Calculated properties

| Crystal | Case | Method | Remark | Interfacial Sc–Nb contact density (Sc in the film, Nb in the electrode) [per nm²] | Shortest distance from a film scandium atom to an electrode niobium atom [Å] | Mean contact distance d(Sc_film–Nb_electrode) [Å] |
|---|---|---|---|---|---|---|
| Mo(110)/wz-Al0.67Sc0.33N(0001)/Mo(110) heterostructure under short-circuit conditions | 8 cation planes thick, ordered alloy with zigzag chains of the rarer cation, bcc Mo strained to fit the film, abrupt single-domain model, with Nb in place of the metal of the electrode's first plane at its top interface, polarized away from the top interface, at the interface that the polarization points away from | r2SCAN+rVV10 | not checked against measurements | 15.7 | 2.81 | 3.36 |